Computed values

At the GGA-PBE level, CoPtAl₂ (space group Fm3̄m, no. 225) (on the lattice of CoNiAl2) shows an elastic stiffness coefficient c12 of 240.7 GPa, an elastic stiffness coefficient c44 of 150.3 GPa, a maximum atom-resolved spin moment of 0.855 μB, a Poisson's ratio (Voigt–Reuss–Hill average) of 0.336, an isotropic aggregate V_P of 6.242 km/s and a shear sound speed (polycrystalline) of 3.103 km/s.